Formula & Symmetry & Method & Result \\
\hline
Hf$_{2}$NbCu & No. 123 & r²SCAN & minimum Hf–Cu interatomic distance 2.85 Å; minimum Hf–Nb interatomic distance 2.91 Å \\
BaMnV2O8 & P-3 & r2SCAN+U & mean Mn spin magnetic moment including the spin polarization it induces 3 μB \\